Calculated properties

Task: estimate the GGA-PBEsol result for Hg3STe2 (space group C2, monoclinic).
Answer: bulk modulus 23 GPa